HgGeSe (space group P21/m), (010) surface, d_slab = 9.9 Å by PBEsol → computed direct gap E_g,dir 0.749 eV
Sn3Ge4 (space group C2/m), (100) surface, hydrogen-terminated film, 14.1 Å thick by HISS → computed direct gap E_g,dir 0.751 eV
CsSrBi (space group P4/nmm) by PBEsol → computed direct gap E_g,dir 0.835 eV
Pb2Cd2S3Te (space group Cm), (010) surface, d_slab = 10.2 Å by r2SCAN (remark: doubtful: the cells may differ in a second way, such as a distortion that only some of them made, so their differences needn't come from the stated change) → computed direct gap E_g,dir 1.384 eV
Ga2S3 (gallium(III) sulfide) (space group Cmc21) by HISS → computed direct gap E_g,dir 3.303 eV, hole conductivity effective mass (directional harmonic mean) 0.801 m0; vs measured: Ga2S3 (α, monoclinic, Cc): optical gap = 3.44 eV
Ca2BiF (space group P4/nmm), (001) surface, d_slab = 8.8 Å by SCAN+rVV10 → computed direct gap E_g,dir 0.933 eV
Zn2SiF8 (space group C2/m), (001) surface, d_slab = 8.5 Å by HSE06 → computed direct gap E_g,dir 7.278 eV
Hg2Zn3SeTe4 (space group R3m), (11-20) surface, d_slab = 6.5 Å by HSE06 → computed direct gap E_g,dir 1.905 eV